Calculated properties

DFT-r2SCAN gives a (0001) slab of Pt3Au (R3m) (slab: large) an adsorption energy of CO calculated with the r²SCAN functional of -1.86 eV, an adsorption energy of SH calculated with the r²SCAN functional of -0.72 eV and a r2SCAN adsorption energy difference (CO minus SH) of -1.14 eV.
Experiment gives AuI (P42/ncm) a cohesive energy of 117.4 kcal/mol (298 K). Experiment gives AuI (tetragonal, P42/ncm) a density of 8.25 g/cm³. DFT-r2SCAN gives AuI (P3221) a mass density of 7.45 g/cc, a decomposition energy ΔEd (compound minus competing phases) of 43 meV atom⁻¹ and an atomisation energy per atom of 2.38 eV atom⁻¹.
DFT-r2SCAN predicts that Sc4Hf3O12 (P-1) has a mass density of 6.83 g/cc, a decomposition energy ΔEd (compound minus competing phases) of 16 meV atom⁻¹ and an atomisation energy per atom of 7.46 eV atom⁻¹.
Experimentally, Nb2O5 (C2/m) has a highest zone-centre phonon of 995 cm⁻¹ (N, 298 K). r2SCAN, harmonic predicts that R-Nb2O5 (C2/m) has a lowest Γ-point optical phonon frequency (r2SCAN, negative if imaginary) of 125 cm⁻¹, a r2SCAN wavenumber of the highest optical mode at Γ excluding the non-analytical term of 826 cm⁻¹, a minimum r2SCAN phonon frequency at cell-doubling zone-boundary points (negative if imaginary) of 40 cm⁻¹, a frequency of the most unstable phonon mode from r2SCAN (negative, or 0 if all modes are stable) of 0 cm⁻¹, a highest r2SCAN phonon frequency of 1011 cm⁻¹ and an average phonon frequency ⟨ω⟩ calculated with r2SCAN of 379 cm⁻¹.
Experimentally, CaF2 (Fm-3m) has a Young's modulus of 96.5 GPa (single crystal). Experimentally, CaF2 (fluorite, Fm-3m) has a shear modulus of 42.64 GPa (single crystal, 293 K, Hill average from single-crystal constants, ultrasonic pulse). DFT-r2SCAN predicts that cotunnite-type CaF2 has a G-modulus of 36 GPa and an elastic modulus of 95 GPa.
DFT-r2SCAN predicts that D03 Ta3W (Fm-3m) has a G-modulus of 75 GPa and an elastic modulus of 202 GPa.
DFT-r2SCAN predicts that a (01-18) slab of NaZr3N4 (R-3m) has a surface formation energy of 1.26 J/m².
DFT-r2SCAN predicts that a (10-17) slab of CoBO3 (R-3c) (no spin) (remark: may be polar) has a surface formation energy of 1.91 J/m².